First-principles data

Formula; Space group; Case; Method; Calculated direct gap Eg,dir [eV]
ScSeS; P-1; (010) surface, 9.6 Å film; r2SCAN+SOC; 1.881
cubic Fr2NaInF6; Fm-3m; (110) face, 9.5 Å thick film; HISS; 7.756